Formula; Symmetry; Theory; Density [g/cm³]; Energy above competing phases [meV/atom]; Cohesive energy [eV/atom]; States at Fermi level [per eV per atom]
SnIr2O7; Pm; r2SCAN+rVV10; 8.89; 35; 5.01; 0.27